First-principles data

With PBEsol, we obtain for TiPtPb (F-43m) (constrained to the HfPtPb lattice) a bulk modulus B of 98 GPa.

With PBEsol, we obtain for CaAgZnSi$_2$ (I-4m2) a bulk modulus B of 84 GPa.

Calculations on CeIn$_2$ (Cmmm) with SevenNet-l3i5 (machine-learned potential) yield a bulk modulus B of 45 GPa.

With r²SCAN, we obtain for Al$_{13}$C$_2$ (R-3m) a bulk modulus B of 72 GPa.

Calculations on Lu$_2$C$_2$N$_4$O (C2/c) with MACE-MPA-0 (machine-learned potential) yield a bulk modulus B of 141 GPa.

Calculations on HfTa$_3$Nb$_2$Ru$_6$ (P4mm) with r²SCAN yield a bulk modulus B of 240 GPa.

Calculations on VCrPt$_6$ (P4/mmm) with HSE06 yield a bulk modulus B of 219 GPa.

Calculations on TaNbO5 (P4/nmm) with r²SCAN yield a bulk modulus B of 119 GPa.

With PBEsol, we obtain for Ni$_3$Cd (I4/mmm) (constrained to the Ni$_3$Ga lattice) a bulk modulus B of 304 GPa.

With r²SCAN, we obtain for Ta6FeSb2 (P-62m) a bulk modulus B of 195 GPa.

Calculations on ScAuAg (I4mm) with HSE06 yield a bulk modulus B of 109 GPa.

With r²SCAN, we obtain for ZnGd$_3$O (R-3m) (constrained to the MgGd$_3$O lattice) a bulk modulus B of 59 GPa.